ωB97M-V//r2SCAN+rVV10 gives the ligand transfer F* + TiCl4 → Cl* + TiFCl3, which hands Cl to a top Hf atom (originally bonded to 5 F and 3 O) on fluorinated m-HfO2(-111) with 18.3 F/nm² (surface area of 1.31 nm² per cell) (remark: r2SCAN+rVV10 missed its lab check on barriers; a higher saddle may lie on the way; the ligand ends on another atom; the saddle may be that of another motion; the starting site has a lower form; the surface is metastable, as it has a lower form) an overall barrier height with desorption, max(Ej − Ei) for state j after state i of 0.90 eV.
r2SCAN on HSE06 geometries predicts that a pair made of a substitutional magnesium impurity at the silicon site and a fluorine interstitial in α-quartz SiO2 (charge -2, spin 1/2, about C1 symmetry, nucleus: O with 2 Si at 1.59 to 1.69 Å, 2.34 Å from the atom with the most spin) has a ¹⁷O quadrupolar coupling constant CQ of -4.36 MHz and an integrated spin magnetization in the atom's Voronoi volume of 0.063 electrons.
ωB97M-V/SMD//B3LYP-D4 with no outer waters predicts that the aqueous [Al(SO4)(OH)(H2O)4] complex (octahedral, singlet, ligand bound by 1 sulfuryl O; ligand, in any protonation state: sulfate) has a q_IAO(Al) of 1.47 e, a net charge on the SO4 ligand from IAO population analysis of -1.51 e, an IAO charge per coordinated H2O (avg.) of 0.17 e, an IAO partial charge of the OH ligand of -0.63 e and a net atomic charge of the most positive H from IAO population analysis of 0.447 e.
DFT (PBEsol) predicts that tetragonal ZrO2:Ge (P42/nmc, Ge at 6.25% of cations) (-3% biaxial strain relative to the polar phase's (001) plane, lowest-energy orientation for this phase, one Zr30Ge2O64 SQS cell) (remark: the same calculation in r2SCAN+rVV10 missed its lab check) has an εr^S (static, mean) of 37.0, a zero-frequency relative permittivity along the film normal at constant strain, with the tetrad axis parallel to the normal of 19.3, a lowest principal static dielectric constant at constant strain of 19.2, an intermediate principal static dielectric constant at constant strain of 41.0 and an ε_max^S (static, largest principal value) of 50.6.